Calculated properties

* pristine Ir(111), reaction SiMe3(NMe2) → C5H14NSi* + H* (by C-H scission; SiMe3(NMe2) = (dimethylamino)trimethylsilane), 1.02 nm² cell: r2SCAN+rVV10 (remark: this method missed its lab check on barriers) activation barrier (from the adsorbed state) 0.38 eV, transition-state energy (relative to the separated reactants) -1.03 eV
* a-SiO2 with a surface OH coverage of 4.1 per nm², reaction OH* + PhPO3H2 → C6H6O3P* + H2O (PhPO3H2 = phenylphosphonic acid), 1.45 nm² cell: HSE06-D3(BJ)//r2SCAN+rVV10 (remark: r2SCAN+rVV10 missed its lab check on barriers; one patch of a glass that a learned potential made; the slab has a lower form) activation barrier (from the adsorbed state) 0.90 eV, transition-state energy (relative to the separated reactants) -0.94 eV
* fluorine-passivated α-Al2O3(0001) with 15.3 fluorine atoms per nm², ligand transfer F* + SiHCl(CH3)2 → H* + SiFCl(CH3)2, which hands H to a top Al atom (originally bonded to 3 O and 3 F), 1.37 nm² cell: r2SCAN+rVV10 (remark: this method missed its lab check on barriers) activation barrier (from the adsorbed state) 3.00 eV, transition-state energy (relative to the separated reactants) 2.71 eV, reverse barrier (from the adsorbed products) 2.32 eV, overall barrier (largest rise from any state to a later one, desorption included) 3.00 eV
* otherwise H-passivated Si(001)-2×1 surface with rebonded SB steps, reaction AsH3(g) → AsH2* + H* (dissociative adsorption) at the two atoms of the upper terrace's last dimer (bare Si and bare Si), 4.73 nm² cell: HSE06-D3(BJ)//r2SCAN+rVV10 with a CCSD(T) cluster correction (remark: r2SCAN+rVV10 missed its lab check on barriers) activation barrier (from the adsorbed state) 0.59 eV, transition-state energy (relative to the separated reactants) 0.03 eV, reverse barrier 2.46 eV
* a-Ta2O5 with a surface OH coverage of 4.7 per nm², reaction O-H* + MoOF4 → O-MoOF3* + HF, 1.27 nm² cell: optB88-vdW//r2SCAN+rVV10 (remark: r2SCAN+rVV10 missed its lab check on barriers; a lower path may exist; a proton moves first, over the path's highest saddle; includes a surface proton's move; one patch of a glass that a learned potential made; the slab has a lower form) activation barrier (from the adsorbed state) 0.51 eV
* a-Si3N4 with 4.3 NH2/nm² and 4.3 NH/nm², reaction N-H* + SiH4 → N-SiH3* + H2, 1.16 nm² cell: ωB97M-V//r2SCAN+rVV10 (remark: r2SCAN+rVV10 missed its lab check on barriers; its edge-sharing tetrahedra may be unusually reactive; one patch of a glass that a learned potential made; the saddle may be that of another motion; the slab has a lower form) activation barrier (from the adsorbed state) 1.59 eV, transition-state energy (relative to the separated reactants) 1.17 eV
* clean Si(001)-(2×1), reaction PH3(g) → PH2* + H* (dissociative adsorption; PH2 goes to the Si atom and H to the Ge atom) at neighbouring atoms of two dimers in one row (bare Si and bare Ge), 2.36 nm² cell: RPBE//r2SCAN+rVV10 (remark: r2SCAN+rVV10 missed its lab check on barriers; a state with two lone dangling bonds may have a lower, spin-polarized form) activation barrier (from the adsorbed state) 0.62 eV, transition-state energy (relative to the separated reactants) -0.05 eV, reverse barrier 0.89 eV
* (3 NH2 + 1 NH3) per 4 top Al atoms on AlN(0001), reaction N-H* + Ru(EtCp)(NC4H4) → N-Ru(EtCp)* + pyrrole (Ru(EtCp)(NC4H4) = (ethylcyclopentadienyl)(pyrrolyl)ruthenium), 1.00 nm² cell: rev-vdW-DF2//r2SCAN+rVV10 (remark: r2SCAN+rVV10 missed its lab check on barriers; a higher saddle may lie on the way; other bonds change too; the polar slab has an unscreened field) activation barrier (from the adsorbed state) 2.16 eV, transition-state energy (relative to the separated reactants) 1.45 eV
* otherwise clean (10-10) surface of GaN subjected to −3.0% strain in the surface plane, reaction CH3* + H* → CH4(g) (recombinative desorption) at two bonded surface atoms (Ga-CH3 and N-H), 1.24 nm² cell: rev-vdW-DF2//r2SCAN+rVV10 (remark: r2SCAN+rVV10 missed its lab check on barriers) activation barrier 2.41 eV, reverse barrier (from the adsorbed products) 1.04 eV
* hydroxylated monoclinic HfO2(001), with 7.6 bridging OH per nm², reaction O-H* + HfCl4 → O-HfCl3* + HCl (first ligand exchange), 1.06 nm² cell: rev-vdW-DF2//r2SCAN+rVV10 (remark: r2SCAN+rVV10 missed its lab check on barriers; a higher saddle may lie on the way; a lower path may exist; the saddle covers only a later part of the step) activation barrier (from the adsorbed state) 1.36 eV, transition-state energy (relative to the separated reactants) -0.98 eV, reverse barrier (from the adsorbed products) 0.64 eV
* Pt(111), with a quarter layer of O in fcc hollows (2×2), etch step *Pt + *OH + HF(g) → *Pt-F + H2O(g) (HF turning OH into H2O; once the site has reacted with 1 HF), 1.07 nm² cell: rev-vdW-DF2//r2SCAN+rVV10 (remark: not checked against measurements; a lower path may exist; its electronic state is in doubt) activation barrier (from the adsorbed state) 0.08 eV, transition-state energy (relative to the separated reactants) -0.32 eV, reverse barrier (from the adsorbed products) 0.49 eV, overall barrier (largest rise from any state to a later one, desorption included) 1.30 eV
* bare Cu(111), reaction pyrrole → NC4H4* + H* (by N-H scission), 0.88 nm² cell: RPBE//r2SCAN+rVV10 (remark: r2SCAN+rVV10 missed its lab check on barriers) activation barrier (from the adsorbed state) 1.48 eV, transition-state energy (relative to the separated reactants) 1.86 eV